DFT results

Ag3Au2Sb (P-62m, no. 189) / G0W0@r²SCAN / G0W0 electron lifetime at 2 eV 13.3 fs / hot-electron inelastic mean free path at 2 eV calculated with G0W0 13.7 nm / hot-electron inelastic mean free path at 5 eV calculated with G0W0 3.1 nm / G0W0 quasiparticle lifetime of holes 2 eV below the Fermi level 14.9 fs / hole IMFP at 2 eV (G0W0) 10.8 nm
La2Po3Y (P-3m1, no. 164) / r²SCAN, from the optical spectrum / plasma frequency ωp of the free electrons 4.40 eV